| crystal | symmetry | case | method | remark | electron band mass [m0] |
|---|---|---|---|---|---|
| NaAl₂S₃I | No. 8 | on the lattice of AgAl2S3I | DFT (PBEsol) | - | 0.36 |
| K3AgH4 | Imm2 | - | DFT (r2SCAN) | - | 0.70 |
| KNaPH | No. 156 | - | hybrid DFT (HSE06) | - | 0.29 |
| Ba2MgBi2 | Cmc21 | -1.6% uniaxial strain along [010] | DFT (r2SCAN) | - | 0.13 |
| In3BP2As2 | Cmm2 | - | HLE17 | - | 0.05 |
| Pb₅ZnSTe₅ | No. 156 | - | DFT (PBEsol) | - | 0.41 |
| La₂Y₃ScSe₉ | No. 156 | - | DFT (r2SCAN) | doubtful | 2.94 |
| 2H-WSe₂ | - | +3.38% shear strain between [1-100] and [11-20] | mTASK | doubtful | 0.56 |